At the LAK on r2SCAN geometries level, a Ga atom (bonded to 4 O; 3.77 Å from the defect) at interstitial H (charge +1; as a hydroxyl; nearest metals Zn at 2.6 Å, In at 2.6 Å, In at 2.7 Å, Zn at 2.9 Å and Zn at 3.1 Å) in a-InGaZnO4 at a low density of 5.24 g/cm³ (remark: such values missed their lab check; a learned potential made the glass) shows a ⁷¹Ga quadrupole coupling C_Q (eQV_zz/h) of 22.4 MHz.